First-principles data

| crystal | symmetry | theory | result |
|---|---|---|---|
| AgUI6 | P-31m, #162 | r²SCAN+rVV10 shifted to the HSE06 gap | n(E ⊥ c) at 589 nm 2.61; c-axis refractive index at 589 nm 2.28 |
| Sr2MnWO6 | C2/m, #12 | r²SCAN+U shifted to the HSE06 gap | refractive index n for 589 nm light polarised nearly perpendicular to (010) 2.18; refractive index at 589 nm in a direction 18° from the a axis 2.19; refractive index at 589 nm at 52° to the c axis 2.20 |
| Cs3VO3S | P21/m, #11 | r²SCAN+rVV10 shifted to the HSE06 gap | refractive index n_b at 589 nm 1.90; refractive index at 589 nm in a direction 50° from the a axis 1.90; refractive index at 589 nm at 40° to the c axis 1.98 |
| C13H10ClFO3S2 | P-1, #2 | r²SCAN+rVV10 shifted to the HSE06 gap | refractive index at 589 nm at 43° to the c axis 1.60; refractive index at 589 nm in a direction 16° from the a axis 2.08; refractive index n at 47° from [010] (λ = 589 nm) 2.18 |
| C6H24I2N4O2 | P21/c, #14 | r²SCAN+rVV10 shifted to the HSE06 gap | refractive index at 589 nm in a direction 36° from the a axis 1.68; refractive index n_b at 589 nm 1.73; refractive index at 589 nm at 35° to the c axis 1.74 |
| C24H32N4O6 | P-1, #2 | r²SCAN+rVV10 shifted to the HSE06 gap | refractive index n at 51° from [010] (λ = 589 nm) 1.53; refractive index at 589 nm at 41° to the c axis 1.79; refractive index at 589 nm in a direction 27° from the a axis 1.80 |
| ZnAu2F8 | C2/m, #12 | r²SCAN+rVV10 shifted to the HSE06 gap | RI (λ = 589 nm, ⊥ ab plane) 1.57; refractive index n_b at 589 nm 1.85; refractive index at 589 nm for light polarized along a 1.88 |
| Cs4AmO5 | I4, #79 | r²SCAN shifted to the HSE06 gap | n(E ⊥ c) at 589 nm 2.02; c-axis refractive index at 589 nm 1.83 |